Calculated properties

At the r²SCAN+U+rVV10 level, CuI<sub>4</sub>Mn (I-4) shows a field gradient Vzz (Cu) of -4.64 ×10²¹ V/m², a field gradient's asymmetry (Cu) of 0.00, a quadrupole coupling size (Cu) of 24.7 MHz, a highest NQR line (Cu) of 12.3 MHz, a field gradient Vzz (Mn) of 0.77 ×10²¹ V/m² and a field gradient's asymmetry (Mn) of 0.00.

According to r²SCAN+rVV10, BeKTe<sub>3</sub>V (P2<sub>1</sub>/m) has a mean Bader basin volume (K) of 22.0 Å³, a mean Bader basin volume (Be) of 3.0 Å³, a mean Bader basin volume (V) of 12.3 Å³ and a mean Bader basin volume (Te) of 43.1 Å³.

At the r2SCAN level, In<sub>9</sub>KNi<sub>2</sub> (P6/mmm) shows a states at the Fermi level of 0.30 per eV per atom.

According to r²SCAN+rVV10, Nb3IBr7 (P3m1) has a hole mass (in the ab plane) of 6.6 m_e and a hole mass (along c) of 17 m_e.